Simulation summary

GaAs(110) with one OH on each surface Ga atom and one H on each surface As atom, surface O atom (bonded to Ga, and to In of the adsorbate; level with the adsorbate-free surface's top heavy atom) beside the adsorbed product of the step O-H* + InMe3 → O-InMe2* + CH4, adsorbed at an areal density of 0.74/nm² by HSE06 ΔSCF on r2SCAN+rVV10 geometries (remark: its lab check passed, but had no case like this; the surface is metastable, as it has a lower form; the product may have lower forms) => O 1s BE (vs. E$_{vac}$ of the adsorbate-free surface, one-point calibration to experiment) 533.47 eV